Compound & Symmetry & System & Theory & Remark & Result \\
\hline
SrHOI & P63mc & - & HSE06 & - & computed energy gap 4.58 eV \\
6R-TaSe2 & - & Ta-site Ca (site 2 of 2), 1-in-8 replacement & LDA & - & mean density of states in a window of roughly ±0.4 eV centred on EF 0.497 states/eV per atom \\
AgCo4Se8(001) surface & F-43m & 5.0 Å thick layer & HSE12 & - & computed energy gap 0.00 eV \\
Sn2AsTe & R-3m & Te-site I, 1-in-7 replacement & BLYP & - & mean density of states in a window of roughly ±0.4 eV centred on EF 0.462 states/eV per atom \\
Co3N & P6322 & - & PBEsol+DMFT & - & largest persistent d-electron local moment in the paramagnet 0.568 μB; max. d-shell μ_inst 1.575 μB \\
Cu3Ag2Pt & Cm & Pt-site Pd, 1-in-9 replacement & PBEsol & - & substitutional energy 0.09 eV \\
V2Hf3S10 & C2/m & - & LDA & - & net magnetization 0.13 Bohr magnetons per atom \\
ordered K0.5Na0.5C & Pnma & K-site Cs, 1-in-8 replacement & r2SCAN & - & substitutional energy 0.35 eV \\
LiH3Se2O6 & Pc & neutral O monovacancy (site 4 of 6), 48-atom supercell, referenced to the pure elements & PBEsol & - & formation enthalpy 2.96 eV \\
CuMoTi6 & I4/mmm & - & LDA & doubtful: it includes the strain energy of another functional's geometry & formation energy from the elements -0.05 eV per atom \\
calcium titanate-type Al2MgO4 & - & Al-site Ni, 1-in-20 replacement & r²SCAN+rVV10 & - & total magnetic moment per cell 1 μB; largest single-site spin moment (m_max) 0.872 μB \\
Ag5Al2 & R-3m & (0001) surface, 15.8 Å film & MACE-MPA-0 (machine-learned potential) & - & γ_surf 0.72 J m⁻² \\